Simulation summary

We ran HSE06 (relaxed in HSE06) on amorphous InGaZnO₄ (quenching rate = 270 K/ps) with one O atom replaced by F (O site, original bond lengths Ga–O 1.83 Å, Zn–O 2.02 Å, In–O 2.14 and 2.21 Å) (remark: a learned potential made the glass; not checked against measurements; one site in one model; includes a lasting rearrangement of the glass) and found that its Ec − ε(+1/-1) is -0.58 eV.